amorphous In-Zn-O with In:Zn = 1:5, Zn atom (bonded to 5 O; 3.95 Å from the defect) at an O vacancy holding one H (charge -1; as H on metal; the missing O was bonded to 1 In and 3 Zn; nearest metals Zn at 1.9 Å, Zn at 2.0 Å, Zn at 2.1 Å, In at 2.6 Å and Zn at 3.1 Å) by HSE06 on r2SCAN geometries (remark: such values missed their lab check; a learned potential made the glass; metals trap two of the electrons, and in HSE06 such forms are almost never as stable as charge +1) => electric quadrupole interaction constant C_Q(⁶⁷Zn) 19.1 MHz
slab of Si(100)-(2×1) with each dimer atom capped by one H and HCl subsequently added at an areal density of 5.1 nm⁻², recoil ejection of SiH3 from the surface, 4.047 eV of recoil energy imparted along the outward normal to the entire SiH₃ moiety, attached via 1 Si–Si bond with its Si lying 2.39 Å beneath the topmost atom, 1.18 nm² simulation cell, 0 K, single run by r2SCAN molecular dynamics => perpendicular kinetic energy E⊥ of SiH₃ at 10.43 fs 3.33 eV, perpendicular kinetic energy E⊥ of SiH₃ at 23.01 fs 2.17 eV, perpendicular kinetic energy E⊥ of SiH₃ at 38.41 fs 1.20 eV, perpendicular kinetic energy E⊥ of SiH₃ at 62.61 fs 0.48 eV, perpendicular kinetic energy E⊥ of SiH₃ at 97.7 fs 0.19 eV, perpendicular kinetic energy E⊥ of SiH₃ at 147.89 fs 0.15 eV